Compound  Symmetry  Case  Theory  Remark  Result
missing O atom near the interface of amorphous HfO$_{2}$ with amorphous InGaZn$_{4}$O$_{7}$  -  2.0 Å deep in the a-InGaZn$_{4}$O$_{7}$ layer measured from interface 2, bonded to 1 Ga, 1 In and 2 Zn  HSE06  one site in one model; a metastable level; the glass itself may hold the carrier; includes a wider rearrangement of the stack; not converged with the cell's size; this method missed its lab check; includes rebonding  vertical level above valence band of amorphous InGaZn4O7 (charge +1 to 0) 3.15 eV; relaxation energy after the vertical transition (charge +1 to 0) 1.23 eV; vertical level above valence band of amorphous InGaZn4O7 (charge 0 to +1) 0.47 eV; relaxation energy after the vertical transition (charge 0 to +1) 1.46 eV; mass-weighted displacement ΔQ between the charge states (+1/0) 14.4 amu^½ Å
β-Si3N4  P63/m  interstitial Ta, charge +1, spin 1, about S6 symmetry, nucleus: N with 3 Si at 1.76 to 1.77 Å and 1 Ta at 2.41 Å, 2.41 Å from the atom with the most spin, mean of 6 alike  HSE06  -  isotropic ¹⁴N hyperfine coupling a -0.69 MHz; axial ¹⁴N hyperfine coupling b (A∥ = a + 2b) -0.18 MHz; quadrupole coupling eQVzz/h of ¹⁴N -1.30 MHz; field-gradient asymmetry η 0.25; net spin on the atom (in its Voronoi cell) 0.027 electrons; net p spin on the atom (in its PAW sphere) -0.004 electrons
N occupying the oxygen site in amorphous 2:3:1 In-Ga-Zn oxide  -  at an O position whose bonds measured 1.95 and 2.12 Å to Ga and 2.13 and 2.30 Å to In before the defect was created  r2SCAN  a learned potential made the glass; not checked against measurements, and a related check on crystals missed; a single hole may be bound too weakly; one site in one model  effective correlation energy U -0.31 eV
α-cristobalite SiO$_{2}$ (101) with silanol number α$_{OH}$ = 4.9 nm⁻² (single silanols)  -  C atom (in C8H21HfN2; bonded to 2 H, N and C; C-N 1.45 Å, C-C 1.53 Å) of the adsorbed product of the step O-Hf(NEt2)3* → O-HfH(NEt2)2* + EtN=CHMe (earlier: Hf(NEt2)4 binds at O-H and loses NEt2 as HNEt2), adsorption density 0.61 nm⁻²  PBEsol ΔSCF on r²SCAN+rVV10 geometries  its lab check passed, but had no case like this; the product may have lower forms  core-level C 1s binding energy (from the vacuum level of the adsorbate-free surface, calibrated to one measured line) 291.21 eV